monoclinic Al2YBN4 (No. 8), external pressure of 6 GPa | DFT-PBEsol | computed minimum direct energy gap: 1.961 eV